Relaxed structures from a DFT study of the reaction N-H* + NiCp2 → N-Ni(C5H5)* + CpH (first ligand exchange) on β-Si3N4(0001) with 6.0 NH2 and 6.0 NH per nm²

They can include metastable forms and reference structures, such as a clean host or a free molecule. Learned potentials proposed many of the starting structures, and made any amorphous part.

A slab (C5H49N69NiSi45, net moment 2 μB), relaxed in r2SCAN+rVV10 with the first 60 atoms held:
169
Lattice="13.1581 0 0 -6.5791 11.3953 0 0 0 27.5" pbc="T T F"
H 10.907 0.976 6
H 6.859 1.361 6
H 1.971 1.461 6
H 4.328 4.775 6
H 0.28 5.159 6
H 8.55 5.26 6
H -2.251 8.573 6
H 6.859 8.958 6
H 1.971 9.058 6
H 4.546 1.866 6.36
H -0.657 2.727 6.36
H 9.268 3.005 6.359
H -2.033 5.664 6.36
H 5.922 6.525 6.36
H 2.69 6.803 6.359
H 4.546 9.463 6.36
H -0.657 10.323 6.36
H -3.89 10.602 6.359
N 8.772 0 7.197
Si 10.487 0.212 7.197
Si 7.731 1.378 7.197
Si 1.52 2.207 7.197
N -0.203 2.392 7.197
N 4.609 2.426 7.197
N 8.752 2.779 7.197
N 2.193 3.798 7.197
Si 3.908 4.011 7.197
Si 1.152 5.177 7.197
Si 8.099 6.006 7.197
N -1.97 6.225 7.197
N 6.376 6.19 7.197
N 2.173 6.577 7.197
N -4.386 7.597 7.197
Si -2.672 7.809 7.197
Si 7.731 8.975 7.197
Si 1.52 9.804 7.197
N -0.203 9.989 7.197
N 4.609 10.023 7.197
N -4.406 10.375 7.197
N 4.386 0 8.649
N 10.985 1.02 8.649
N 1.97 1.372 8.649
N 6.782 1.406 8.649
Si 5.059 1.591 8.649
Si -1.152 2.42 8.649
Si 9.251 3.586 8.649
N -2.193 3.798 8.649
N 4.406 4.818 8.649
N 0.203 5.205 8.649
N 8.549 5.171 8.649
Si -1.52 5.39 8.649
Si 5.427 6.218 8.649
Si 2.672 7.384 8.649
N 4.386 7.597 8.649
N -2.173 8.617 8.649
N 1.97 8.969 8.649
N 6.782 9.003 8.649
Si 5.059 9.188 8.649
Si -1.152 10.017 8.649
Si -3.908 11.183 8.649
N 8.772 -0.001 10.129
Si 10.492 0.2 10.102
Si 7.739 1.39 10.101
Si 1.506 2.208 10.102
N -0.219 2.392 10.095
N 4.616 2.413 10.095
N 8.761 2.792 10.095
N 2.193 3.799 10.132
Si 3.914 3.998 10.102
Si 1.159 5.189 10.102
Si 8.086 6.006 10.102
N -1.962 6.211 10.095
N 6.361 6.189 10.095
N 2.182 6.59 10.094
N -4.387 7.597 10.132
Si -2.665 7.798 10.102
Si 7.737 8.988 10.102
Si 1.506 9.804 10.104
N -0.219 9.989 10.094
N 4.617 10.009 10.096
N -4.4 10.39 10.095
N 4.385 0.001 11.646
N 10.992 1 11.557
N 1.951 1.376 11.557
N 6.795 1.422 11.553
Si 5.077 1.586 11.556
Si -1.163 2.408 11.557
Si 9.245 3.601 11.558
N 4.412 4.799 11.557
N 0.216 5.221 11.558
N 8.532 5.176 11.557
Si -1.505 5.385 11.557
Si 5.417 6.205 11.556
Si 2.668 7.402 11.554
N 4.387 7.594 11.648
N -2.169 8.6 11.557
N 1.948 8.971 11.558
N 6.794 9.018 11.558
Si 5.074 9.181 11.556
Si -1.164 10.006 11.555
Si -3.912 11.199 11.556
N -2.193 3.798 11.651
N -0.158 2.423 12.939
N 4.567 2.451 12.939
N 8.748 2.726 12.94
N 6.424 6.22 12.938
N -2.017 6.251 12.938
N 2.193 6.512 12.939
N -0.161 10.022 12.934
N 4.553 10.044 12.939
N -4.403 10.322 12.939
Si 10.471 0.225 13.017
Si 7.72 1.361 13.018
Si 1.537 2.207 13.021
Si 3.9 4.02 13.018
Si 1.146 5.158 13.019
Si 8.119 6.009 13.02
Si -2.678 7.825 13.021
Si 7.725 8.961 13.019
Si 1.533 9.808 13.03
N 8.77 0.002 13.168
N 2.195 3.796 13.185
N -4.384 7.599 13.187
H 4.163 1.817 13.627
H 9.499 2.683 13.628
H -0.498 3.099 13.622
H -2.429 5.619 13.623
H 2.973 6.423 13.592
H 6.083 6.897 13.619
H 4.169 9.414 13.64
H -3.646 10.278 13.62
H -0.509 10.683 13.626
H 1.837 7.951 14.33
N 10.921 1.114 14.431
N 6.724 1.28 14.425
N 2.095 1.375 14.43
N 4.338 4.929 14.424
N 0.146 5.099 14.428
N 8.677 5.176 14.429
N -2.232 8.722 14.431
N 6.723 8.894 14.429
H 11.905 1.32 14.541
N 1.988 8.956 14.451
H 1.783 0.423 14.56
H 6.08 2.032 14.615
H 8.362 4.226 14.564
H 5.318 5.135 14.556
H -0.513 5.855 14.553
H -1.248 8.908 14.572
H 6.065 9.648 14.568
H 10.534 0.714 15.276
H 7.191 0.948 15.256
H 2.02 1.91 15.284
H 3.906 4.611 15.28
H 0.651 4.909 15.282
H 8.616 5.713 15.283
H -2.667 8.393 15.282
H 7.224 8.68 15.281
Ni 2.125 9.506 16.152
H 8.905 0.951 16.748
C 2.243 11.375 17.216
H 0.033 11.077 17.366
H 4.377 10.753 17.462
C 3.328 10.538 17.599
C 1.031 10.713 17.556
C 1.365 9.464 18.138
C 2.785 9.356 18.163
H 3.349 8.51 18.526
H 0.666 8.716 18.478
